| Compound | Space group | System | Theory | Remark | Result |
|---|---|---|---|---|---|
| solid Ru(C12H13)(C5H5) (C12H13 has SMILES C1=CC(CCc2ccc[cH-]2)=CC1) | - | molecular crystal, space group P21/c, 4 formula units per primitive cell, hypothetical packing copied from the Fe analogue, an ordered model of a disordered crystal | r2SCAN+rVV10//rev-vdW-DF2 | the same calculation in rev-vdW-DF2 missed its lab check on differences between like compounds | sublimation energy at 0 K without ZPE 138.5 kJ/mol; Δ_subH at 298 K (approximated by static Δ_subE − 2RT) 133.6 kJ/mol |
| TiN | Fm-3m, cubic | (3 -1 1) free surface, off-axis (100), non-reconstructed, step termination of second-lowest PBEsol energy at midpoint μ, min. coordination 3 at Ti, N deficiency of 0.5 atoms/period after accounting for bulk and terraces | PBEsol | not checked against measurements | vacuum work function 3.4 eV |
| clean anatase TiO2(101) surface | - | Mo atom (bonded to 2 O and 2 Cl, and to O of the surface) of intact adsorbed MoO2Cl2, surface concentration Γ = 0.86 nm⁻² | PBEsol ΔSCF on r2SCAN+rVV10 geometries | its lab check passed, but had no case like this; partly dissociated, with a bond stretched by over 18%; its calibration, in a metal, may not carry over; less sure, as electrons probably drifted into a level that the hole pulls down; functionals disagree widely; less sure for a transition metal in a compound | Mo 3d5/2 BE (vs. E_vac of the adsorbate-free surface, one-point calibration to experiment) 237.45 eV |
| single adatom of Rh at a step of type A (square microfacet) on Ir(111) | - | - | transition-state theory on RPBE with r2SCAN+rVV10's prefactor | the same calculation in r2SCAN+rVV10 missed its lab check on barriers | rate constant k(25 °C) per path for descent of the step by hopping 5300 s⁻¹; rate constant k(100 °C) per path for descent of the step by hopping 290000 s⁻¹; rate constant k(250 °C) per path for descent of the step by hopping 2.8e+07 s⁻¹; rate constant k(400 °C) per path for descent of the step by hopping 3.5e+08 s⁻¹ |
| Si adatom layer on CoSi2(110) terminated by both Co and Si atoms | - | periodic surface cell of 1.21 square nanometres | RPBE//rev-vdW-DF2 | not checked against measurements; at best metastable in rev-vdW-DF2 | average formation energy per adsorbed species at 16.5 per square nanometre, relative to SiH4 and H2 in the gas phase 0.00 eV |
| GaY3C | Pm-3m, cubic | at the r2SCAN equilibrium geometry | HSE06 + Boltzmann transport with a constant mean free path | the same calculation in r2SCAN missed its lab check; its Fermi surface is small, so slight doping could change this greatly | initial slope dρ_H/dB of the ordinary Hall resistivity at 295 K (negative if electron-like) -213 ×10⁻¹⁰ m³/C |
| reaction Ru(PhEt)(chd)* → Ru(cyclo[CH2CHCHCHCHCH])(PhEt)* + H* on Ru(0001) precovered with 5.0 O per nm² | - | 1.59 nm² cell, PhEt: ethylbenzene, chd: 1,3-cyclohexadiene | harmonic transition-state theory on r2SCAN+rVV10//rev-vdW-DF2 | the same calculation in rev-vdW-DF2 missed its lab check on clean surfaces' barriers; any barrier to entering the layer is left out; may be too fast, as any rise to the separated fragments isn't counted | log10 of the reactive sticking coefficient at 300 °C, neglecting site blocking by the layer 0.0 |
| hydroxylated monoclinic ZrO2 (-111) surface with a bridging OH density of 4.5 nm⁻² | - | reaction C4H9S* + H2 → BuSH + H* at a full inhibitor layer of butanethiol (bound by BuSH + OH* → C4H9S* + H2O; 3.0 per nm²), 1.33 nm² supercell, gas pressure 10 Pa | transition-state theory on HSE06-D3(BJ)//r2SCAN+rVV10 | r2SCAN+rVV10 missed its lab check on layers' densities and losses; the reference surface relaxed to a lower form; the surface rearranged as it relaxed | Arrhenius activation energy of the gaseous product's desorption step, 250 °C 1.20 eV; log10 k_des (k_des in s⁻¹) for the gaseous product at 250 °C 6.0 |
| In-Ga-Zn oxide (amorphous, 1:1:2 metal atomic ratio) | - | O atom (bonded to 1 In, 1 Ga and 2 Zn at 1.86 to 2.31 Å), melt-quench model no. 5, without defects | r2SCAN | such values missed their lab check; a learned potential made the glass | ¹⁷O C_Q 3.25 MHz; electric-field-gradient (EFG) asymmetry η 0.45 |
| SiH3Br on Si-terminated tetragonal WSi2(112) | - | - | rev-vdW-DF2 | this method missed its lab check on binding energies | ΔG_ads (harmonic approximation, 200 °C, 10 Pa) 0.72 eV; ΔG_ads (harmonic approximation, 300 °C, 10 Pa) 0.94 eV; ΔG_ads (harmonic approximation, 400 °C, 10 Pa) 1.16 eV |
| amorphous InGaZnO4 surface with OH at an areal density of 6.9 nm⁻² | - | Si atom (in Cl3Si; bonded to 3 Cl, and to O of the surface) of reacted SiCl4 (split into Cl3Si (on O) and Cl (on Ga)), surface concentration Γ = 0.86 nm⁻² | HSE06 ΔSCF on r2SCAN+rVV10 geometries | not checked against measurements; one small patch, and a learned potential made the glass; the surface is metastable, as it has a lower form; other products may be lower | Si 2p3/2 core-level shift with respect to Si bound to 4 Cl atoms in gaseous SiCl4 -1.82 eV |
| gaseous RhMeCl2 | - | name: dichloro(methyl)rhodium | r2SCAN-D4//ωB97X-D3(BJ) | not checked against measurements; a ground state's spin is unsure | vertical ionization energy 9.25 eV; adiabatic ionisation potential (AIP) 9.28 eV; EA_vert 2.85 eV; electron affinity E(optimized neutral) − E(optimized anion) 2.99 eV |